Computed values

Compound & Symmetry & System & Theory & Remark & Result \\
\hline
amorphous form of InGaZnO4 & - & Zn atom (bonded to 4 O; 3.51 Å from the defect) at an O vacancy (charge +2; the missing O was bonded to 1 Ga and 2 Zn; nearest metals Zn at 2.2 Å, Ga at 2.5 Å, Zn at 2.8 Å, Ga at 3.1 Å and Ga at 3.5 Å) & LAK on r2SCAN geometries & such values missed their lab check; a learned potential made the glass & ⁶⁷Zn quadrupole coupling constant (C_Q) 23.1 MHz \\
the gas-phase reaction SiF3(NHiPr) → SiHF3 + HN=CMe2 & - & - & CCSD(T)//PBE0-D3(BJ) & not checked against measurements & single-step barrier height in enthalpy at 298 K 299.3 kJ mol⁻¹ \\
H/Si(110) surface, H-covered everywhere but the reaction site & - & reaction SiH3Cl(g) → SiH3* + Cl* (dissociative adsorption) at two top atoms that surface each other across a trough (bare Si and bare Si), in-plane supercell area 1.25 nm² & transition-state theory on HSE06-D3(BJ)//r2SCAN+rVV10 & r2SCAN+rVV10 missed its lab check on barriers & log10 of the reaction rate per free site in s⁻¹ from the gas at 1 Torr and 400 °C 1.5; log10 of the reaction rate per free site in s⁻¹ from the gas at 1 Torr and 600 °C 1.9; log10 of the reaction rate per free site in s⁻¹ from the gas at 1 Torr and 800 °C 2.1; log10 of the reaction rate per free site in s⁻¹ from the gas at 1 Torr and 1000 °C 2.4; base-10 logarithm of the rate constant (s⁻¹) at 400 °C, with the adsorbed state as the initial state 8.7; base-10 logarithm of the rate constant (s⁻¹) at 600 °C, with the adsorbed state as the initial state 9.5 \\
amorphous indium gallium zinc oxide with an atomic ratio of In:Ga:Zn = 1:4:1 & - & O atom (bonded to 2 In and 2 Zn at 2.00 to 2.25 Å), defect-free, melt-quenched sample 2 & LAK on r2SCAN geometries & such values missed their lab check; a learned potential made the glass & ¹⁷O NMR quadrupolar coupling parameter C_Q -2.92 MHz \\
alumina & - & knocked-on aluminum atom, corundum-type, single 29.7 eV recoil event in a cell of 190 atoms at 0 K, primary knock-on atom bonded to 6 O, launched ~3° from directly away from one bonded neighbour and 14° from directly towards another, 61° from [0001], aimed to miss the O atom 1.9 Å ahead by 0.5 Å & HSE06 on r2SCAN geometries & not checked against measurements & maximum potential energy along the trajectory relative to the perfect crystal 24.02 eV \\
gas-phase reaction AlH(CH3)2 + HCOOH → Al(HCOO)(CH3)2 + H2 & - & - & PBE0-D3(BJ)//ωB97X-D3(BJ) & - & heat of reaction ΔH at 298 K -193.3 kJ mol⁻¹ \\
cobalt aluminide & Pm-3m & bound B–vacancy pair, with the vacancy on the Co site,, B coordinated by 8 Al and 6 Co, vacancy formation energy included, B referenced to α-rhombohedral boron and removed Co to elemental Co & RPBE on rescaled r2SCAN geometries & not checked against measurements; run without spin, though r2SCAN would give the crystal moments & solution energy without ZPE correction 2.90 eV \\
the reaction SiClI3* → SiI3* + Cl* on Si-terminated tetragonal MoSi2(112) & - & - & harmonic transition-state theory on RPBE//rev-vdW-DF2 & an adsorbate has partly split; the barrier may be far too high, as the path may not begin at the reactant's lowest pose; DFT didn't follow the whole path; an earlier saddle may be higher & log10 of the forward rate constant in s⁻¹ at 200 °C 4.0; log10 of the forward rate constant in s⁻¹ at 300 °C 5.4; log10 of the forward rate constant in s⁻¹ at 400 °C 6.4 \\
reaction H2* + Br* → HBr* + H* on Si-terminated TaSi2(10-12) & - & - & harmonic transition-state theory on r2SCAN+rVV10//rev-vdW-DF2 & the same calculation in rev-vdW-DF2 missed its lab check on barriers; a lower path, on which other bonds change too, may exist & log10 of the forward reaction rate per site in s⁻¹ at unit coverages and 200 °C -3.5; log10 of the forward reaction rate per site in s⁻¹ at unit coverages and 300 °C -1.2; log10 of the forward reaction rate per site in s⁻¹ at unit coverages and 400 °C 0.4; log10 of the reverse rate constant in s⁻¹ at 300 °C, per site at unit coverages 9.1 \\
ordered InAs0.25P0.75 & P-43m & substitutional S on the P site (S_P), chemically ordered alloy & r2SCAN+rVV10 with HSE06 band edges & this method missed its lab check & highest stable charge state 1 e; q_min (lowest stable charge state) 0.00 e \\
Si0.5Ge0.5(100)-(2×1) with the dangling bond of every dimer atom saturated by one H & - & O atom (in C2H5O2; bonded to C, and to Si of the surface) of reacted acetic acid (turned into C2H5O2 (with H from the slab, on Si)), 0.82 nm⁻² coverage & PBEsol ΔSCF on r2SCAN+rVV10 geometries & one random arrangement of the alloy; other products may be lower & O 1s XPS binding energy referred to the vacuum level of the surface before adsorption and calibrated to a single measured peak 536.46 eV \\
silanol-terminated SiO2(101) in the α-cristobalite structure, αOH = 4.9 OH/nm² (single silanols only) & - & reaction O-Hf(C5H5)(NMe2)2* + iPrOH → O-Hf(C5H5)(NMe2)(OiPr)* + HNMe2 (co-reactant's ligand exchange; following O-H* + HfCp(NMe2)3 → O-Hf(C5H5)(NMe2)2* + HNMe2; the grafted Hf is bonded to one O of the surface), in-plane supercell area 1.63 nm² & r2SCAN+rVV10 & - & net Bader charge of the reacting Hf atom at the saddle point 2.48 e; net Bader charge of the reacting N atom at the saddle point -1.24 e; net Bader charge of the reacting O atom at the saddle point -1.23 e; net Bader charge of the reacting H atom at the saddle point 0.58 e \\
polar orthorhombic (Pca21) HfO2 with Al on 6.25% of the cation sites and compensating vacancies on 1.56% of the O sites & - & (111) film at 0% biaxial strain, one quasi-random Hf30Al2O63 cell, uniform polarization reversal through the tetragonal structure & r2SCAN+rVV10 & this method missed its lab check; the tetragonal structure is distorted; real films switch at far lower fields & Ec,int from the path's maximum slope, forward direction 11.9 MV/cm; intrinsic coercive field from max. dE/dP along the path, backward switching 7.2 MV/cm \\
HCl adsorbed on amorphous HfO2 with 6.7 F per nm² & - & coverage 0.84 per nm², reacted: split into Cl (on Hf) and H (on O), 1 Cl-H bond opened & ωB97M-V//r2SCAN+rVV10 & not checked against measurements; one small patch, and a learned potential made the glass; the surface is metastable, as it has a lower form; other products may be lower & ΔE_ads, reactive, from the gas phase (exothermic < 0) -1.41 eV \\
gas-phase electron-impact dissociative ionization e + Mg(CF3)Cl → Mg(CF3)⁺ + Cl + 2e & - & - & r2SCAN-D4//ωB97X-D3(BJ) & not checked against measurements & thermochemical onset at 0 K 12.23 eV \\
electron-attachment-induced CO loss from gas-phase RuF(CO) giving RuF⁻ & - & - & CCSD(T)//ωB97X-D3(BJ) & not checked against measurements & thermochemical onset at 0 K 0.49 eV \\